First-principles data

* a Si dangling bond (backed by three Si) with added NH2 near the interface of HfO2 on Si(001), 0.7 Å into the Si from interface 2, the lower (001) face of Si against HfO2: r2SCAN (remark: one site in one model; the site was built around H, so may be tight; a lower structure may be missing; the passivant also bonds to other atoms; its depth differs with its charge; not checked against measurements) binding energy (positive if bound) relative to a free NH<sub>2</sub> radical, charge 0 before and after 4.76 eV, binding energy of NH<sub>2</sub> (positive for bound) referenced to the free NH<sub>2</sub> radical, E<sub>F</sub> at the valence-band maximum of Si 4.62 eV, binding energy (positive if bound) relative to a free NH<sub>2</sub> radical, Fermi level at mid-gap of Si 4.24 eV, energy released on binding a free NH<sub>2</sub> radical, Fermi level at the conduction band minimum of Si 3.86 eV